Calculated properties

| compound | space group | system | functional | result |
|---|---|---|---|---|
| delafossite LaCuO$_2$ | R$\bar{3}$m | +3% (11$\bar{2}$0) biaxial strain, out-of-plane dimension fixed | vdW-DF | electron effective mass 0.76 m_e |
| Ag$_3$Cu$_3$Sn$_2$ | Pmmm | - | r²SCAN | bulk modulus 102 GPa |
| C$_{11}$H$_{12}$FAtN$_4$O$_3$ | P1 | - | r²SCAN+rVV10 | calculated band gap 3.12 eV |
| Au$_2$ZnSiSe$_4$ | Pmn2$_1$ | -1% uniaxial strain parallel to [001] | PBEsol | electron effective mass 0.23 m_e |